* Co4Fe in No. 187, Pd substitutional on Co (site 1 of 5), doped with 4.17% palladium: r²SCAN density of states within about 0.4 eV of the Fermi energy 0.882 states/eV per atom, spin polarization near the Fermi level -71.07 %, total magnetic moment per cell 55.56 μ_B, maximum site-projected spin moment 2.706 μ_B
* Zr3S2Se3Te, neutral Se on the Zr site (next to 1 S, 4 Se and 1 Te) in a sheet, cell size N_atoms = 27: r2SCAN+SOC calculated maximum gap around the Fermi energy 0.506 eV, calculated HOMO-LUMO gap 0.506 eV
* 2H-MoSe2, Ni substitutional on Mo, on 1 of 8 sublattice sites: HSE06+D3(BJ) substitutional energy 4.27 eV
* Fe8Al in I4/mmm, Pt substituting for Fe (next to 1 Al and 13 Fe), 1 in 24: r2SCAN+rVV10 density of states within about 0.4 eV of the Fermi energy 0.668 states/eV per atom, spin polarization near the Fermi level -47.93 %, total magnetic moment per cell 59.59 μ_B, maximum site-projected spin moment 2.791 μ_B
* CuIr3Sr2Ge4 in No. 21, Al substitutional on Ge (site 1 of 3), on 1 of 12 sublattice sites: BEEF-vdW density of states within about 0.4 eV of the Fermi energy 0.583 states/eV per atom
* In6P5As in No. 25, Ru substitutional on In (site 4 of 4), on 1 of 12 sublattice sites: PET-OMat-S (machine-learned potential) substitutional energy 1.68 eV
* Nb3S4 in P63/m, P substituting for S (6-fold site), 1 in 16: DFT-LDA (remark: doubtful: it includes the strain energy of another functional's geometry) substitutional energy 0.77 eV
* YGeS in I4/mmm: HSE density of states within about 0.2 eV of the Fermi energy 0.282 states/eV per atom
* SnRh in No. 164, Co substitutional on Rh, on 1 of 18 sublattice sites: DFT-LDA density of states within about 0.4 eV of the Fermi energy 0.438 states/eV per atom
* In2Se in No. 12, Tl substitutional on In (next to 4 In and 2 Se), on 1 of 16 sublattice sites: vdW-DF-C09 density of states within about 0.4 eV of the Fermi energy 0.180 states/eV per atom
* Ta2BaSe2S4 in No. 8: DFT-LDA (remark: doubtful: it includes the strain energy of another functional's geometry) E_form -1.11 eV/atom
* VO in P4/nmm, (001) surface, 17.9 Å film: GGA-PBEsol density of states within about 0.2 eV of the Fermi energy 0.783 states/eV per atom
* CuSrBaGe, film with its surfaces parallel to the (11-20) planes, approximately 9 Å thick, indexed in the ordered unit cell, with La on the outermost Ba sites: HSE (remark: doubtful) vacuum work function 2.95 eV
* Ba2AlSiP in P21/m: GGA-PBEsol wavenumber of the lowest-lying optical phonon at the Brillouin zone centre (negative if imaginary) 49.90 1/cm
* alpha-Pt3Nb(100) surface, 6.8 Å thick layer: r²SCAN E_surf 1.91 J m⁻²
* Sc3Y2(110) surface in No. 139, 7.1 Å thick layer: r²SCAN density of states within about 0.2 eV of the Fermi energy 2.284 states/eV per atom